First-principles data

r2SCAN gives Rh2CuSi in Fm-3m a near-Fermi-level density of states (DOS, window half-width ≈ 0.2 eV) of 0.356 states/eV per atom and a Fermi-surface average of vF of 5.637 10⁵ m/s.
rev-vdW-DF2 gives V4WZr in F-43m, cubic (remark: doubtful: the average over energy may be far from the value at the Fermi level itself, and can even change the other way) a near-Fermi-level density of states (DOS, window half-width ≈ 0.2 eV) of 1.457 states/eV per atom.
PBEsol+D3(BJ) predicts that GaAl4P4Bi in R3m has a near-Fermi-level density of states (DOS, window half-width ≈ 0.2 eV) of 0.093 states/eV per atom.
rev-vdW-DF2 predicts that MoSe2Te2Ti in P-6m2, hexagonal has a near-Fermi-level density of states (DOS, window half-width ≈ 0.2 eV) of 0.496 states/eV per atom.
optPBE-vdW predicts that Al5Ir in Pmmm, orthorhombic has a near-Fermi-level density of states (DOS, window half-width ≈ 0.2 eV) of 0.376 states/eV per atom.
rVV10 gives F4Nb in I4/mmm, tetragonal a near-Fermi-level density of states (DOS, window half-width ≈ 0.2 eV) of 0.662 states/eV per atom.
r²SCAN+SOC gives BaPdZn2 in R3m, rhombohedral a near-Fermi-level density of states (DOS, window half-width ≈ 0.2 eV) of 0.556 states/eV per atom and a Fermi-surface average of vF of 5.399 10⁵ m/s.
N12 gives MgS5Sn4 in R-3m, rhombohedral a near-Fermi-level density of states (DOS, window half-width ≈ 0.2 eV) of 0.028 states/eV per atom.
mBEEF gives Nb3Ru in Fm-3m, cubic a near-Fermi-level density of states (DOS, window half-width ≈ 0.2 eV) of 0.580 states/eV per atom and a Fermi-surface average of vF of 5.463 10⁵ m/s.
HSE06 predicts that MoP2 in Cmc21 (-1.5% uniaxial strain along [100]) has a near-Fermi-level density of states (DOS, window half-width ≈ 0.2 eV) of 0.104 states/eV per atom.
PBEsol predicts that Au2InSnSr in Imm2, orthorhombic has a near-Fermi-level density of states (DOS, window half-width ≈ 0.2 eV) of 0.409 states/eV per atom, a Voigt–Reuss–Hill shear modulus of 13.66 GPa, an E_Hill of 38.34 GPa, a polycrystalline Poisson's ratio ν (Hill average) of 0.403, a longitudinal wave speed cL in a polycrystal of 2.929 km s⁻¹ and an isotropic aggregate VS of 1.182 km s⁻¹.
WC predicts that Ag2Si in R-3m, rhombohedral has a near-Fermi-level density of states (DOS, window half-width ≈ 0.2 eV) of 0.238 states/eV per atom.
HSE06 gives Al2RuW in I4/mmm, tetragonal (fixed WRuNi2 cell) a near-Fermi-level density of states (DOS, window half-width ≈ 0.2 eV) of 0.429 states/eV per atom and a Fermi-surface average of vF of 8.228 10⁵ m/s.
HSEsol gives FeB-type LaSi in Pnma, orthorhombic a near-Fermi-level density of states (DOS, window half-width ≈ 0.2 eV) of 0.704 states/eV per atom.
PBEsol predicts that Heusler MnCo2Si in Fm-3m (+0.5% biaxial strain in the (001) plane) has a near-Fermi-level density of states (DOS, window half-width ≈ 0.2 eV) of 0.306 states/eV per atom, a Fermi-surface average of vF of 5.059 10⁵ m/s, a spin polarization ratio near the Fermi energy of 98.40 %, a largest atomic spin magnetic moment of 2.917 μB, an E_strain of 0.499 meV atom⁻¹ and a mean in-plane stress σ∥ (positive = tensile) of 1.538 GPa. Experimentally, unstrained MnCo2Si (L21, Fm-3m) has an ordered moment of 3.6 μB (for Mn).
LAK gives AlFe2Mn in Fm-3m, cubic (fixed MnFe2Ga cell) a near-Fermi-level density of states (DOS, window half-width ≈ 0.2 eV) of 1.081 states/eV per atom, a Fermi-surface average of vF of 2.709 10⁵ m/s, a spin polarization ratio near the Fermi energy of -69.19 % and a largest atomic spin magnetic moment of 3.398 μB.
SCAN gives N4NbTi2Zr in Pmm2, orthorhombic (fixed HfZrTi2N4 cell) a near-Fermi-level density of states (DOS, window half-width ≈ 0.2 eV) of 0.435 states/eV per atom.
BEEF-vdW gives C2NTaZr2 in I4/mmm, tetragonal a near-Fermi-level density of states (DOS, window half-width ≈ 0.2 eV) of 0.292 states/eV per atom.
rVV10 gives HfMoSe4 in C2/m, monoclinic a near-Fermi-level density of states (DOS, window half-width ≈ 0.2 eV) of 0.592 states/eV per atom, a spin polarization ratio near the Fermi energy of 6.17 % and a largest atomic spin magnetic moment of 0.711 μB.
HSE06 gives Al2NOSc4Zr2 in I4/mmm, tetragonal (fixed Sc4Zr2In2ON cell) a near-Fermi-level density of states (DOS, window half-width ≈ 0.2 eV) of 0.565 states/eV per atom.
r²SCAN+SOC gives TiMo2NbC4 in Pmm2 a near-Fermi-level density of states (DOS, window half-width ≈ 0.2 eV) of 0.413 states/eV per atom.
HSE06 predicts that AgBaPdSr in Amm2, orthorhombic (+2% biaxial strain in (001), no Poisson relaxation) has a near-Fermi-level density of states (DOS, window half-width ≈ 0.2 eV) of 0.458 states/eV per atom, a Fermi-surface average of vF of 5.451 10⁵ m/s, an E_strain of 5.069 meV atom⁻¹ and a mean in-plane stress σ∥ (positive = tensile) of 1.207 GPa.
r2SCAN predicts that TaIrCu in Imm2 has a near-Fermi-level density of states (DOS, window half-width ≈ 0.2 eV) of 0.496 states/eV per atom, a Fermi-surface average of vF of 4.891 10⁵ m/s, a direction-averaged ωp of 4.979 eV and a directionally averaged resistivity–mean free path product of 11.11 10⁻¹⁶ Ω m².
PBEsol predicts that AlEr2La in P4/mmm, tetragonal (fixed LaEr2In cell) (remark: doubtful) has a near-Fermi-level density of states (DOS, window half-width ≈ 0.2 eV) of 3.595 states/eV per atom.